Computed values

Crystal & Space group & Theory & Remark & Result \\
\hline
C18H16CoN6O2S2 & P-1 & r²SCAN+rVV10 & - & elastic constant (C44) 9.3 GPa; elastic constant (C55) 14.0 GPa; elastic constant (C66) 4.0 GPa; elastic constant (C14) -5.4 GPa; elastic constant (C15) 21.6 GPa; elastic constant (C16) -7.0 GPa \\
Dy-Au-Al compound DyAuAl & Pnma & r2SCAN meta-GGA & metallic, and in good metals electrons carry most of the heat & electronic thermal conductivity by Wiedemann Franz at 300 K 17 W/(m K); bulk over shear modulus 2.08; longitudinal sound speed 4.05 km/s; transverse sound speed 2.19 km/s; mean sound speed 2.44 km/s; Debye temperature 266 K; minimum lattice thermal conductivity 0.62 W/(m K) \\